Calculated properties

Al at the fcc Rh Σ7 (321)[-111] symmetric tilt GB, lowest-energy site, one solute atom per 0.81 nm² by r2SCAN -> shortest Al-Rh distance from the solute 2.44 Å, Bader partial charge of the Al impurity atom 2.09 e, Voronoi volume of the Al solute 13.6 Å3